glassy Si74H26 (mass density 2.096 g cm⁻³) by r2SCAN+rVV10 (remark: a learned potential made the glass; this method failed its lab check; its conductivities tend to be low) → thermal conductivity (Allen-Feldman, 100 K) 0.345 W/(m·K), thermal conductivity (Allen-Feldman, 150 K) 0.441 W/(m·K), thermal conductivity (Allen-Feldman, 200 K) 0.498 W/(m·K), thermal conductivity (Allen-Feldman, 250 K) 0.533 W/(m·K), thermal conductivity (Allen-Feldman, 400 K) 0.582 W/(m·K), thermal conductivity (Allen-Feldman, 500 K) 0.595 W/(m·K)